Computed values

At the DFT-r2SCAN level, Sr4SnPbO8 (space group C2/m) shows a static dielectric constant of 37.6.

At the PET-MAD-S 1.6 (machine-learned potential) level, AlIn2AgF6 (space group Fm-3m) shows an enthalpy of formation of -2.51 eV per atom.

According to DFT-HSE06, TiZr2NbN2 (space group Amm2) has a calculated band gap of 0.00 eV.

According to DFT-PBEsol, BiHgRbBr3Cl3 (space group P1) has a B_0 of 9 GPa.

At the PBEsol+DMFT level, L12 titanium trialuminide (+3% shear deformation between [110] and [001]) shows a maximum long-time d-shell magnetic moment in the paramagnetic phase of 0.150 μB, a maximum equal-time d-shell moment of 1.655 μB and an effective mass enhancement of 1.129.

According to DFT-r2SCAN, La2YCu3O6 (space group C2/m) (remark: doubtful) has a direction-averaged hole mass m_h (harmonic mean) of 2.051 m0.

According to r2SCAN+D3(BJ)-ATM, Bi3Al3Cd2ZnTe3 (space group Cm) has an electron effective mass of 0.04 m0.

According to DFT-PBEsol, HfScN2 (space group R-3m) has an enthalpy of formation of -2.06 eV per atom.

According to PET-OMat-S (machine-learned potential), InSi3C3N (space group Pm) has an enthalpy of formation of -0.16 eV per atom.

According to DFT-r2SCAN, InNaLi2Cl6 (space group R3) (lattice fixed to that of Li2AgInCl6) has a frequency of the lowest Γ-point optical mode (negative values denote imaginary frequencies) of 91.33 cm-1, a mean clamped-ion dielectric constant of 2.907, a mean long-wavelength refractive index of 1.705 and a double refraction (n_e − n_o) of -0.007.

At the r2SCAN+D4 level, BaSiP2O8 (space group C2/m) (at 1.5 GPa) shows a calculated minimum direct band gap of 6.432 eV.

According to DFT-r2SCAN, HfNbC2 (space group R-3m) has a basal-plane resistivity due to electron-phonon scattering at room temperature of 22.75 μΩ cm, a c-axis electron-phonon resistivity at room temperature of 20.05 μΩ cm, an electron-phonon mass enhancement parameter λ of 0.637 and an electron mean free path (EMFP) at room temperature of 5.017 nm.

According to DFT-PBEsol, Mg2InGa3O8 (space group R-3m) has a mean long-wavelength refractive index of 1.962 and a double refraction (n_e − n_o) of 0.019.

According to PET-OMat-S (machine-learned potential), MoWTa2N4 (space group Amm2) (remark: without LO-TO splitting) has a highest Γ-point phonon frequency of 600 cm-1.

At the HSE03 level, GaCo3Sc2 (space group R-3m) shows a calculated band gap of 0.00 eV.

According to DFT-r2SCAN, CuLaAs2 (space group R-3m) (lattice fixed to that of LaIrAs2) has a ρλ perpendicular to the c-axis of 7.898 10⁻¹⁶ Ω m² and an out-of-plane (c-axis) ρλ product of 10.66 10⁻¹⁶ Ω m².

At the DFT-HSE06 level, AlIn3Sb2As2 (space group C2) (at 0.5 gigapascals) (remark: without LO-TO splitting) shows a highest Γ-point phonon frequency of 339 cm-1.

According to GFN1-xTB (tight binding), AlB4P3As2 (space group R3m) (at 6 gigapascals) has a frequency of the lowest Γ-point optical mode (negative values denote imaginary frequencies) of 25.12 cm-1.

According to DFT (LDA), Cs2PtF4Cl2 (space group I4/mmm) (+1% uniaxial strain along [001]) has a calculated minimum direct band gap of 1.874 eV.

According to PET-OMat-S (machine-learned potential), GdKTe2 (space group R-3m) (uniaxial [0001] strain of +0.8%) (remark: without LO-TO splitting) has a highest Γ-point phonon frequency of 142 cm-1.

According to DFT-PBEsol, HgSnS (space group P3m1) has a calculated band gap of 0.00 eV.

According to optB86b-vdW, Pb4BeSSe4 (space group R3m) has a calculated band gap of 0.64 eV.

At the HSE06+D3(BJ) level, MoVS4 (space group Pm) (lattice fixed to that of ZrMoS4) (remark: without LO-TO splitting) shows a highest Γ-point phonon frequency of 410 cm-1.

At the PET-OMAD-S (machine-learned potential) level, AlGaCu2Ca (space group I-4m2) shows a second-order elastic constant C44 of 37.94 GPa, a ν (Hill average) of 0.315, a polycrystalline longitudinal sound velocity of 4.755 km/s, a transverse sound velocity v_t of the polycrystalline aggregate of 2.471 km/s and a Debye temperature from elastic constants of 318.8 K.